First-principles data

At the transition-state theory on ωB97M-V//r2SCAN+rVV10 level, trichloro(cyclopentadienyl)hafnium adsorbed on a full inhibitor layer of acetic acid (bound by AcOH + OH* → C2H3O2* + H2O; 3.4 per nm²) on a-SiO2 (4.1 OH/nm²) (1.45 nm² cell, gas at 10 Pa) (remark: not checked against measurements; one patch of a glass that a learned potential made; the slab has a lower form; with estimated vibrations) shows a log10 of the equilibrium site occupancy (fraction of sites) by the intact molecule at 250 °C, neglecting reactions of -6.2.